formula, symmetry, system, functional, remark, result
In3P2As, "P63mc, no. 186", "P_As^{0} center, relative to the pure elements, supercell of 36 atoms", hybrid DFT (HSE06), doubtful: it includes the strain energy of another functional's geometry, ΔE_f 0.06 eV
Zn4TaZr5, "P4/mmm, no. 123", -, DFT (r2SCAN), -, electronic DOS in a window of about ±0.4 eV centered on the Fermi energy 0.710 states/eV per atom